According to DFT-PBEsol, the (010) surface plane of CSi7 (Cm) (9.1 Å thick layer) has a density of states within about 0.2 eV of the Fermi level of 0.290 states/eV per atom.
At the MS2 level, ordered Cs0.5K0.5 (P4/mmm) (remark: doubtful: it relaxed to a cell whose proportions differ from the given one's by over 8%) shows a formation energy of 0.00 eV/atom.
According to PET-MAD-S 1.6 (machine-learned potential), AgAl6 (R-3) has a lowest optical phonon at the zone centre (negative if imaginary) of 126.2 cm⁻¹.
At the PBE0 level, the tin lead selenide SnPb3Se4 (Pm-3m) (remark: doubtful: it includes the strain energy of another functional's geometry) shows an energy of mixing from PbSe and SnSe in the Fm-3m structure of 18.73 meV/atom.
At the HSEsol level, InGa2AlSb3As (Cm) (remark: doubtful: the step to a band edge, which was taken from another method's bands, may not hold here) shows a calculated band gap of 0.00 eV.
At the MACE-MPA-0 (machine-learned potential) level, CoAg intermetallic (P-6m2) (remark: without LO-TO splitting) shows a highest zone-center phonon frequency of 189 cm-1.
According to DFT-PBEsol, Ca3La3Cd2 intermetallic (R-3m) has a volume of 31.3 Å³/atom.
At the rigid-ion Morse (force field) level, ordered Si0.75Ge0.25O2 (C2) shows a volume of 14.5 Å³/atom.
According to DFT-PBEsol, the (11-20) surface plane of ordered PbSe0.5Te0.5 (R-3m) (4.4 Å thick layer) has an ionization energy of 4.76 eV.
At the PBE+D4 level, As2SeS2 (Cm) shows a calculated band gap of 0.73 eV. Experimentally, As2SeS2 (amorphous) has an optical gap of 1.79 eV (298 K, photon energy where absorption coefficient is about 8 cm-1, optical transmission).
According to PW91, the (001) surface plane of face-centered cubic cobalt metal (3.5 Å thick layer) has a density of states within about 0.2 eV of the Fermi level of 1.147 states/eV per atom, a spin polarisation near the Fermi level of -72.09 % and a largest spin moment on one atom of 1.789 μB.
At the DFT-PBE level, the (010) surface of TiVO4 (Pc) (13.7 Å film) shows a density of states within about 0.2 eV of the Fermi level of 0.291 states/eV per atom, a spin polarisation near the Fermi level of 99.76 % and a largest spin moment on one atom of 1.282 μB.
According to DFT-r2SCAN, MgPtZn (Imma) has a density of states within about 0.4 eV of the Fermi level of 0.270 states/eV per atom.
According to DFT-PBEsol, the (100) surface plane of sellaite (magnesium difluoride) (11.6 Å thick layer) has an ionization energy of 9.52 eV.
According to AM05, AgCu2TeS3Cl (Cm) has a calculated band gap of 0.83 eV.
At the r2SCAN+rVV10 level, the (110) surface plane of B2 TiRu (10.9 Å thick layer) shows a density of states within about 0.2 eV of the Fermi level of 0.621 states/eV per atom.
According to PBE+D3(BJ), a sheet of HfZrS2Te2 (Pm) (1 layer) has a mean distance to the nearest neighbour of 2.650 Å, a height between the outermost atoms of 3.249 Å, a lattice constant a of 3.765 Å and a lattice constant b of 6.518 Å.
At the PET-OMat-S+D3(BJ) (machine-learned potential) level, the potassium sodium niobium sulfide KNa2Nb3S9 (P3m1) shows a volume of 23.0 Å³/atom.
At the DFT-PBEsol level, ordered TaAs0.25P0.75 (C2) shows a formation energy of -0.91 eV/atom.
At the DFT-r2SCAN level, a nanosheet of gallium monotelluride (GaTe) shows an electron affinity of 3.94 eV.
According to PBE+D3(BJ), the (110) surface plane of pyrite-type zinc diselenide (6.6 Å thick layer) has an electron affinity of 4.27 eV.
At the DFT-PBEsol level, ScAlO3 (R3c) shows a calculated smallest direct gap of 4.817 eV.
According to DFT-PBEsol, TiNbCuAl5 (P4/mmm) has a density of states within about 0.4 eV of the Fermi level of 0.707 states/eV per atom.
At the DFT-r2SCAN level, the (11-20) surface plane of lanthanum aluminum hydride LaAlH6 (R-3m) (9.7 Å thick layer) (remark: doubtful: it includes the strain energy of another functional's geometry) shows a surface energy of 0.52 J/m2.
According to HSE06@PBE, the silver tantalum sulfide AgTaS3 (Pnma) has a calculated band gap of 1.39 eV.
According to WC, the (110) surface plane of HfTiNi2Sn2 intermetallic (Pmn2_1) (3.8 Å thick layer) has an ionization energy of 4.15 eV.
At the DFT-r2SCAN level, Pb substituting for Ga (site 3 of 3) in Ga3AlAs2P2 (P1) (1 in 12) shows a calculated widest gap near the Fermi level of 0.904 eV and a calculated gap between filled and empty levels of 0.000 eV.
According to r2SCAN+D3(BJ), the (100) surface of Mg3RuC4 (Immm) (5.1 Å film) has a work function of 3.92 eV.
At the PET-OMAD-S+D3(BJ) (machine-learned potential) level, a nanosheet of InSb2S4Cl (C2/m) (2 monolayers) shows a cleavage energy of 0.71 J/m2.
At the PET-OMAD-S (machine-learned potential) level, a neutral V_Hf center in NbHfCN (R3m) (relative to the pure elements, supercell of 28 atoms) shows a formation energy of 4.64 eV.
According to TPSS, the (11-20) surface plane of HgGeNAs (P3m1) (3.9 Å thick layer) (remark: doubtful: it includes the strain energy of another functional's geometry) has a surface energy of 0.25 J/m2.
According to DFT-PBEsol, In2Ga2AlP5 (R3m) has a formation energy of -0.33 eV/atom.